Simulation summary

hydroxylated α-cristobalite SiO2(101) (4.9 OH/nm², single silanols), etch step (*O)SiF3 + HCl(g) + H2O(g) → *OH + H2O(g) + SiClF3(g) (HCl breaking the last Si-O back bond, with H2O as the proton's relay; once the site has reacted with 2 HF), simulation cell of 1.63 nm² by HSE06-D3(BJ)//r2SCAN+rVV10 with a ωB97M-V cluster correction (remark: r2SCAN+rVV10 missed its lab check on barriers; a higher saddle may lie on the way; the saddle covers only a later part of the step; the saddle may be that of another motion) => transition-state energy (relative to the separated reactants) 0.05 eV